Q: What does HSE06 on r2SCAN+rVV10 geometries give for polar orthorhombic (Pca21) Hf0.5Zr0.5O2 with Lu on 3.12% of the cation sites and Ta on 3.12% of the cation sites (stress-free, one quasi-random Hf15Zr15LuTaO64 cell, uniform polarization reversal with the polar and spacer layers swapping roles) (remark: not checked against measurements; may be too low, as this method's own top may lie elsewhere; another path to the same state is lower)?
A: The barrier height for polarization switching is 44.2 meV per formula unit.

Q: What does ωB97M-V//ωB97X-D3(BJ) give for the gas-phase dissociation guan⁺ (rearranged) → (CH3)2NC(N)NCH(CH3)2 + iPr⁺ (parent molecule: the neutral radical of the N,N'-diisopropyl-2-dimethylamidoguanidinato ligand) (remark: not checked against measurements)?
A: The fragmentation energy at 0 K is 4.90 eV.

Task: estimate the GGA-PBEsol result for Lu5Ge3C (P63/mcm) (r2SCAN structure).
Answer: ballistic conductance per unit area across the (0001) plane 0.432 ×10¹⁵ S/m², ballistic conductance per unit area across the (10-10) plane 0.199 ×10¹⁵ S/m², ballistic conductance per unit area across the (11-20) plane 0.198 ×10¹⁵ S/m² and ballistic conductance per unit area across the (10-11) plane 0.361 ×10¹⁵ S/m²

Task: estimate the transition-state theory on rev-vdW-DF2//r2SCAN+rVV10 result for the reaction [C6H6N]* + Ru(EtCp)2 → EtCp* + [C6H6N]Ru(EtCp) (Ru(EtCp)2 = bis(ethylcyclopentadienyl)ruthenium) at a full inhibitor layer of aniline (bound by aniline + OH* → C6H6N* + H2O; 4.2 per nm²) on Cu2O(100) with 5.6 bridging OH per nm² (a model of copper's native oxide) (1.43 nm² cell, gas at 10 Pa) (remark: not checked against measurements; a surface atom is drawn up, over an unknown barrier; from a constrained structure, not a true saddle; with estimated vibrations).
Answer: lg(k/s⁻¹) for the reaction starting from the adsorbed state, 250 °C -36.6

Q: What does HSE give for Ge_Si in FeSi-type RuSi (P213) (chemical potentials referenced to the elemental phases) (remark: an unsure finite-size correction; not checked against measurements)?
A: The formation energy ΔEf with the Fermi level at the center of the bandgap is 0.85 eV, the stable charge state q at midgap EF is 0.00 e and the formation energy in the 0 charge state with the Fermi level at the valence band maximum is 0.85 eV.

Task: estimate the rev-vdW-DF2 result for the band of the N-C stretch of CH2 bonded to C and N (mixed with the rock of CH3 bonded to C; C-C stretch of CH3 bonded to C; the lower in wavenumber of 2 such; one mode per cell) at the reacting site after the step Si-H* + Hf(NEtMe)4 → Si-Hf(NEtMe)3* + HNEtMe on H-terminated Si(100)-(2×1) (one H per dimer atom) (lateral cell size 1.2 nm²) (remark: the product may have lower forms).
Answer: ν̃_harm 853 1/cm

Q: What does transition-state theory on PBEsol with r2SCAN+rVV10's prefactor give for a single Cu adatom on Ir(111) under 1.5% of biaxial tension (remark: not checked against measurements; only a scale, as the barrier is under 3 kT)?
A: The Γ_hop per path in the easiest direction at 400 °C is 1.3e+11 s⁻¹.

Q: What does r2SCAN ΔSCF on r2SCAN+rVV10 geometries give for a C atom (in C6H15InN; bonded to 2 H, N and C) of reacted (3-dimethylaminopropyl)dimethylindium (split into C6H15InN (on Cu) and CH3 (on Cu)) on bare Cu(111) (coverage 1.14 per nm²) (remark: not checked against measurements; other products may be lower)?
A: The core-level C 1s binding-energy shift (relative to C bonded to 2 H, N and C in gaseous InMe2(dmp), after adding the adsorbate-free surface's work function) is -0.84 eV, the initial-state part of the C 1s shift (relative to C bonded to 2 H, N and C in gaseous InMe2(dmp), after adding the adsorbate-free surface's work function) is 1.07 eV and the final-state (screening) part of the C 1s shift (relative to C bonded to 2 H, N and C in gaseous InMe2(dmp), after adding the adsorbate-free surface's work function) is -1.91 eV.

Task: estimate the HSE06-D3(BJ)//r2SCAN+rVV10 result for the reaction Ni(NMe3)* + NMe3(g) → Ni(NMe3)2* at a top Ni atom (originally bonded to 5 Cl) on NiCl2 surface with (10-14) orientation (lateral cell area of 1.44 nm²) (remark: not checked against measurements).
Answer: ΔE_uptake of the ligand 0.13 eV

Q: What does ωB97M-V//ωB97X-D3(BJ) give for the gas-phase dissociative electron attachment e⁻ + GaMe(SH) → GaMe + SH⁻ (remark: not checked against measurements)?
A: The 0 K thermochemical threshold energy is -0.29 eV.

Task: estimate the GGA-PBEsol result for polar orthorhombic (Pca21) ZrO2 with Sc on 6.25% of the cation sites and F on 3.12% of the anion sites (stress-free, one quasi-random Zr30Sc2O62F2 cell, uniform polarization reversal with oxygen crossing the cation planes, through Pbcm) (remark: the same calculation in r2SCAN+rVV10 missed its lab check; real films switch at far lower fields).
Answer: Ec (intrinsic, max. path slope, forward) 13.9 MV/cm and intrinsic coercive field from the maximum slope of the switching path, backward 13.9 MV/cm

Q: What does ωB97X-D3(BJ) give for gaseous TiF4(PMe3)⁺ (doublet, in loosely held pieces, cation of: tetrafluoro(trimethylphosphine)titanium)?
A: The shortest titanium–fluorine distance is 1.760 angstrom and the interatomic distance d(Ti-P) is 4.170 angstrom.

Task: estimate the HSE result for the B_Si-H_i complex in beta-Si3N4 (P63/m) (overall spin moment 0 μB when the defect charge is 0, 1 μB when it is -1, metastable arrangement when it is 0) (remark: a lower electronic state was found; one charge is never the lowest (negative U); one vibration describes it poorly; from an extrapolated curve; such values missed their lab check).
Answer: SHR in charge state -1, from the geometry of charge state 0 35

Q: What does scalar-relativistic r2SCAN give for the Si + Lu system (two neutral atoms in free space) (putative electronic ground state)?
A: The energy of the second-lowest electron configuration found relative to the lowest at r = 0.9 Å is 0.17 eV, the energy of the second-lowest electron configuration found relative to the lowest at r = 1 Å is 0.61 eV, the energy of the second-lowest electron configuration found relative to the lowest at r = 1.1 Å is 0.15 eV, the energy of the second-lowest electron configuration found relative to the lowest at r = 1.2 Å is 0.70 eV, the energy of the second-lowest electron configuration found relative to the lowest at r = 1.8 Å is 0.93 eV and the energy of the second-lowest electron configuration found relative to the lowest at r = 2 Å is 0.14 eV.

Task: estimate the r²SCAN result for wurtzite AlN doped with 12.5% B on the cation sites (zero stress, one Al42B6N48 SQS supercell, coherent switching path through the planar layered-hexagonal structure) (remark: the same calculation in r2SCAN+rVV10 missed its lab check; real films switch at far lower fields).
Answer: Ec (intrinsic, max. path slope, forward) 33.5 MV/cm and intrinsic coercive field from the maximum slope of the switching path, backward 33.5 MV/cm

Q: What does HSE06 on r2SCAN geometries give for an O atom (bonded to 1 Ga and 3 Zn; 2.52 Å from the defect) at interstitial H (charge -1; as a hydroxyl; nearest metals Zn at 2.4 Å, Zn at 2.4 Å, Zn at 2.4 Å, Ga at 2.9 Å and Zn at 2.9 Å) in amorphous gallium zinc oxide with an atomic Ga:Zn ratio of 1:5 (remark: such values missed their lab check; a learned potential made the glass; metals trap two of the electrons, and in HSE06 such forms are almost never as stable as charge +1)?
A: The C_Q(¹⁷O) is 3.25 MHz.

Q: What does HSE give for the V_O-H_i complex in β-Ga2O3 (O site type: 3 × Ga at mean 1.91 Å, spin polarization 1 μB at q = +2 and 0 μB at q = +1, metastable minimum used for q = +2) (remark: one charge is never the lowest (negative U); the pair isn't bound at some charges; such barriers missed their lab check, and real ones can be far lower)?
A: The classical electron-capture energy barrier from the crossing of the configuration-coordinate curves, initial charge +2 is 0.84 eV.

Task: estimate the transition-state theory on r2SCAN+rVV10 result for the reaction BuNH2 → C4H10N* + H* (by C-H scission, on the surface's metal atoms; BuNH2 = butylamine) on pristine (100) surface of TiN (10 Pa gas pressure, 1.16 nm² cell) (remark: this method missed its lab check on sticking probabilities; assumes that the H is carried off).
Answer: log10 of the net turnover frequency in s⁻¹ at 150 °C, neglecting competing reactions -6.6, log10 of the net turnover frequency in s⁻¹ at 250 °C, neglecting competing reactions -4.6, log10 of the net turnover frequency in s⁻¹ at 350 °C, neglecting competing reactions -4.1 and log10 of the net turnover frequency in s⁻¹ at 450 °C, neglecting competing reactions -3.7

Q: What does r²SCAN give for N on O's site in amorphous In-Ga oxide (In:Ga = 3:1) (at an O site originally bonded to Ga at 1.93 Å, In at 2.14 Å, In at 2.16 Å, In at 2.27 Å, Fermi level at the conduction band minimum, against ½N2 and ½O2) (remark: a learned potential made the glass; not checked against measurements, and a related check on crystals missed; a single hole may be bound too weakly; one site in one model)?
A: The ΔEf (charge 0) is 4.70 eV.

Task: estimate the scalar-relativistic r2SCAN result for an isolated pair of neutral Kr and Ir atoms (lowest electronic state found, the interaction energy over the bare nuclei's repulsion) (remark: not checked against measurements).
Answer: Coulomb screening function at an internuclear distance of 0.35 Å 0.0828, Coulomb screening function at an internuclear distance of 0.4 Å 0.0651, Coulomb screening function at an internuclear distance of 0.45 Å 0.0516, Coulomb screening function at an internuclear distance of 0.5 Å 0.0408, Coulomb screening function at an internuclear distance of 0.6 Å 0.0258 and Coulomb screening function at an internuclear distance of 0.7 Å 0.0172

Task: estimate the r²SCAN result for P hopping between interstitial positions in Rh (Fm-3m) (remark: not checked against measurements; the small cell strains the saddle, raising its energy).
Answer: migration energy for three-dimensional diffusion excluding zero-point energy 2.12 eV and Em (3D diffusion, with ZPE) 2.10 eV

Q: What does r²SCAN give for nitrogen substituting for oxygen in amorphous indium zinc oxide with In:Zn = 5:1 (oxygen site, original nearest neighbors: Zn 1.93 Å, In 2.10 Å, In 2.14 Å) (remark: a learned potential made the glass; not checked against measurements, and a related check on crystals missed; one site in one model; in a larger cell the conduction band may take its electrons)?
A: The O vacancy filling energy relative to ½N2 (q = 0 empty, q = -1 filled, EF at the CBM, negative if exothermic) is 1.21 eV and the O vacancy filling energy relative to ½N2 (q = +2 empty, q = -1 filled, EF at the CBM, negative if exothermic) is 2.97 eV.

Task: estimate the LAK + Boltzmann transport with a constant relaxation time result for yttrium palladium oxide (YPd2O4) (I41/a) (r2SCAN lattice parameters and atomic positions) (remark: the same calculation in r2SCAN missed its lab check on Hall coefficients for a constant mean free path; the mean Hall coefficient's sign depends on the scattering that is assumed; so anisotropic that a polycrystal's value can lie far from the mean; numerically unsure, as it hardly conducts in one direction).
Answer: ordinary RH (B ∥ a, B → 0, 295 K) -3.26 ×10⁻¹⁰ m³/C, low-field ordinary Hall coeff. (295 K, B ∥ c, n-type negative) 0.669 ×10⁻¹⁰ m³/C and directional mean of the ordinary Hall coefficient for ωcτ ≪ 1 at 295 K (RH < 0 for electrons) -1.95 ×10⁻¹⁰ m³/C

Q: What does r2SCAN+rVV10 give for Mg-doped polar orthorhombic ZrO2 (Pca2₁) with Mg on 3.12% of cation sites and charge-compensating vacancies on 1.56% of O sites ((111) film with εxx = εyy = -2% in the film plane, one Zr31MgO63 SQS supercell, all polar units switched together via the tetragonal phase) (remark: not checked against measurements)?
A: The E_reversed − E_initial (dopants fixed in place) is 10.0 meV per formula unit, the spontaneous polarisation along c, taken as half the switched charge is 52.3 μC/cm² and the Ps (⊥ film plane) is 31.3 μC/cm².